| compound | system | theory | remark | ⁷⁵As nuclear quadrupole coupling constant [MHz] | spin-up minus spin-down electron count in the atom's Voronoi cell [electrons] |
|---|---|---|---|---|---|
| gallium arsenide (GaAs) | Si-vacancy pair (Si_Ga–V_Ga), charge 0, spin 1, about C1 symmetry, nucleus: As with 4 Ga at 2.45 to 2.48 Å, 4.02 Å from the atom with the most spin | DD-PBE0 on HSE06 geometries | the ground state is unsure | 12.6 | 0.045 |